formula	space group	system	theory	electron affinity [eV]
gallium niobate (GaNbO4)	Cmmm	(010)-oriented surface, thickness t = 6.7 Å	DFT-PBE	4.30
GaAlN2	P3m1	(11-20) surface, 4.7 Å film	HSE06@PBE	3.51
α-quartz GeO2	P3221	(0001) surface, 5.7 Å film	HSE06@PBE	5.65
alpha-PbO	P4/nmm	sheet, 2 layers	rev-vdW-DF2	2.48